Simulation summary

Formula  Space group  System  Functional  Remark  Formation energy from the elements [eV/atom]  experimental value
TiNiGe2  Pmn21  -  PBE  doubtful: it includes the strain energy of another functional's geometry  -0.31  -
TiSn3S4TeSe3  R3m  -  PET-OMat-S (machine-learned potential)  -  -0.50  -
tetragonal LaSiGeTaO8  I-4m2, no. 119  -  PBEsol  -  -2.66  -
cementite-type Pd3P  -  -  r2SCAN  -  -0.52  -
rhombohedral ordered AlP0.8As0.2  R3m, no. 160  -  r2SCAN  doubtful: it includes the strain energy of another functional's geometry  -0.72  -
rhombohedral PdAu  R-3m, no. 166  -  PET-MAD-S 1.6 (machine-learned potential)  -  -0.05  -
monoclinic ordered Hf0.5Zr0.5Si  P21/m, no. 11  -  r2SCAN  doubtful: it includes the strain energy of another functional's geometry  -0.92  -
monoclinic Al3PAsSb  Cm, no. 8  -  r2SCAN  doubtful: it includes the strain energy of another functional's geometry  -0.51  -
cubic ordered InSb0.25As0.75  P-43m, no. 215  -  revPBE  -  -0.22  -
AlB4As5  R3m  -  PET-OMat-S (machine-learned potential)  -  0.04  -
monoclinic HfTiSi2Ge2  P2, no. 3  -  PET-OMat-S (machine-learned potential)  -  -0.44  -
rhombohedral MgGeSn2O6  R3, no. 146  -  PBE  -  -1.66  -
rhombohedral SnSiS3  R3c, no. 161  -  PBEsol  -  -0.39  -
Li2RhPtGa4  R-3m  -  PET-MAD-S 1.6 (machine-learned potential)  -  -0.63  -
Sb4Se3S3  P2/m  -  LDA  -  -0.26  -
hexagonal ordered In0.5Ga0.5Se  P63mc, no. 186  freestanding sheet, 1 layer  PBE+D3(BJ)  -  -0.43  -
orthorhombic SnPb2Se2Te  Immm, no. 71  -  r2SCAN  doubtful: it includes the strain energy of another functional's geometry  -0.50  -
cubic ordered Mg0.75Zn0.25O  Pm-3m, no. 221  -  r2SCAN  -  -2.61  -
monoclinic ordered Ta1.5Nb0.5O5  Pm, no. 6  -  PBEsol  doubtful: it includes the strain energy of another functional's geometry  -2.79  -
rhombohedral LaAlO3  R-3c  -  r2SCAN  -  -3.69  formation enthalpy = -1801.6 kJ/mol (perovskite, 298 K)
orthorhombic Zr2GaSb  Amm2, no. 38  -  PET-OMAD-S (machine-learned potential)  -  -0.67  -
rhombohedral WTiC2  R-3m, no. 166  -  MACE-MPA-0 (machine-learned potential)  -  -0.48  -
tetragonal ordered Hf0.5Zr0.5C  P4/mmm, no. 123  -  PET-OMAD-S (machine-learned potential)  -  -0.97  -
triclinic Cs3Mg3Br5Cl4  P-1, no. 2  -  SevenNet-0 (machine-learned potential)  -  -1.88  -